{"compound": "InAl3P4", "space_group": "No. 215", "system": "Nb_Al, atomically ordered alloy", "method": "r2SCAN", "closest niobium–phosphorus distance, charge state -1 [Å]": 2.49, "Nb off-site displacement, q = -1 [Å]": 0.01}